the aqueous cleavage of the Si-O bond of Si(NH2)2(OH)-OSiH3 (a cluster model of silicon oxynitride) by water (helped by H3PO4) (3 further explicit waters, etchant at 1 mol/L, associative path) was studied in ωB97M-V/C-PCM//B3LYP-D4 (remark: this method missed its lab check), where its Gibbs energy of the eighth intermediate relative to the separated reactants (adduct, 25 °C) equals -12.3 kJ/mol, its Gibbs energy of the ninth transition state relative to the separated reactants (Si-O breaks, 25 °C) equals 2.5 kJ/mol and its product-complex free energy at 25 °C, referenced to the free reactants equals -46.1 kJ/mol.